First-principles data

According to DFT-LDA, Ni2GeSi (Pmm2) has a near-Fermi-level density of states (DOS, window half-width ≈ 0.2 eV) of 0.292 states/eV per atom and an average electron speed at the Fermi level of 6.008 10⁵ m/s.